Simulation summary

r2SCAN+rVV10 gives anatase-phase TiO2 in which 1 Nd and 1 Ta replace Ti atoms in a cell of 16 formula units (relaxed to zero stress, lowest-energy configuration sampled, SG P1) (remark: not checked against measurements) an average length of the bonds to titanium of 1.941 Å, a shortest nearest-neighbour bond length at Ti sites of 1.716 Å, an effective coordination number (ECoN) of Ti of 5.7, a maximum Ti displacement from the ideal position of 0.31 Å, an average length of the bonds to neodymium of 2.274 Å and a shortest nearest-neighbour bond length at Nd sites of 2.205 Å.